monoclinic Nb2ZrTiS4Se4 [C2/m]
functional: HSE06+D3(BJ)
E_f: -1.27 eV/atom

monoclinic MgBeGe2As2P2 [C2]
functional: DFT (PBEsol)
E_f: -0.20 eV/atom

HfPtS4 [P-3m1]
functional: MS0
remark: doubtful: it includes the strain energy of another functional's geometry
E_f: -1.01 eV/atom

monoclinic MgCdSnSe2S [Cm]
functional: r2SCAN+D3(BJ)-ATM
E_f: -0.87 eV/atom

cubic ZrPd2Cd [Fm-3m]
functional: DFT (r2SCAN)
E_f: -0.62 eV/atom

rhombohedral Cd4SSe2Te [R3m]
functional: AM05
E_f: -0.52 eV/atom

monoclinic CaBiBS4 [C2/m]
functional: DFT (PBEsol)
E_f: -0.88 eV/atom

tetragonal ZnPbP2 [I-42d]
functional: DFT (PBEsol)
E_f: 0.02 eV/atom

monoclinic KTl2InF4 [Pm]
functional: PBEsol+D3
E_f: -2.14 eV/atom

tetragonal SrCo2CuO4 [P4/mmm]
functional: DFT (r2SCAN)
remark: doubtful
E_f: -1.41 eV/atom

monoclinic GeSnS2 [C2/m]
functional: DFT (r2SCAN)
E_f: -0.28 eV/atom

cubic Mn2FeSn [F-43m]
functional: DFT (PBEsol)
remark: doubtful
E_f: 0.08 eV/atom